the first transition state in the aqueous cleavage of the Ge-O bond of Ge(OH)F2-OSiH3 (a cluster model of SiGe's oxide) by OH⁻, 3 further explicit waters, etchant at 1 mol/L, associative path; at this point: Ge-O forms
functional: ωB97M-V/SMD//B3LYP-D4
bond order (Wiberg) of the Ge–O linkage to the departing fragment: 0.72
intrinsic atomic orbital (IAO) charge on the Ge center: 1.79 e
IAO atomic charge on the departing O atom: -0.98 e
Ge-O Wiberg bond order (forming bond): 0.12

TS3 (aq.) of Ge-O hydrolysis in cluster Ge(OH)3-OGe(OH)3 modelling GeO2 under acid, H3O⁺, 1 further explicit water, etchant at 1 mol/L, associative path; at this point: Ge-O breaks and H transfer
functional: ωB97M-V/SMD//B3LYP-D4
bond order (Wiberg) of the Ge–O linkage to the departing fragment: 0.08
intrinsic atomic orbital (IAO) charge on the Ge center: 1.80 e
IAO atomic charge on the departing O atom: -0.84 e

second intermediate in the aqueous cleavage of the Ge-O bond of Ge(GeH3)(OH)2-OGeH3 (a cluster model of germanium's native oxide) by HF, 3 further explicit waters, etchant at 1 mol/L, associative path; at this point: adduct
functional: ωB97M-V/SMD//B3LYP-D4
bond order (Wiberg) of the Ge–O linkage to the departing fragment: 0.68
intrinsic atomic orbital (IAO) charge on the Ge center: 1.36 e
IAO atomic charge on the departing O atom: -0.89 e
Wiberg bond order (WBO) of the new germanium–fluorine bond: 0.38